ZrTiPdPtSi2 (No. 24)
functional: PET-OMat-S (machine-learned potential)
cell volume per atom: 18.0 Å^3/atom

Pb3MgGeTe5 (No. 160)
functional: r²SCAN
electron effective mass m*: 0.16 m_e

Ca3Y2ScPt6 (No. 5)
functional: SevenNet-l3i5 (machine-learned potential)
transverse sound velocity v_t of the polycrystalline aggregate: 1.623 km/s
θ_D from the mean sound velocity: 194.3 K

SnGe3S2Se2 (No. 160), -1% (0001) biaxial strain
functional: DFT-LDA
E(ε) − E(0): 1.412 meV per atom
avg. in-plane stress (+ = tension): -1.055 GPa

TaPt (No. 123)
functional: PET-OMat-S (machine-learned potential)
remark: without LO-TO splitting
ω_max(Γ): 160 cm-1

BaBe2PAs (No. 107)
functional: HSE
density ρ: 4.640 g/cm³
average nearest-neighbor distance: 2.478 Å
unit-cell parameter a: 3.792 Å
lattice parameter c: 13.00 Å
Ba-site bond length averaged over the 20 nearest neighbours: 3.596 Å

Hf2ZrAl3 (No. 65)
functional: GGA-PBEsol
lowest zone-center optical phonon frequency (negative if imaginary): 126.9 cm-1

CoGeSi (No. 216)
functional: DFT-LDA
bulk modulus K: 160 GPa